DFT results

rev-vdW-DF2 predicts that a stack of MoS2, WS2 and WS2 (bottom to top) in AbA BaB CbC stacking (bottom-up stacking notation, uppercase anions, strained into a commensurate 1×1 cell) (remark: not checked against measurements; this method probably binds layers somewhat too strongly) has an interlayer binding energy Eb per interface of 22.57 meV/Å².

optB86b-vdW predicts that a 5-layer MoSe2 slab with the stacking sequence AbA-BcB-CaC-AbA-BcB (atomic planes listed from the bottom, A/B/C for anions and a/b/c for cations) (remark: not checked against measurements; sensitive to the choice of valence shells) has an interlayer binding energy Eb per interface of 24.98 meV/Å².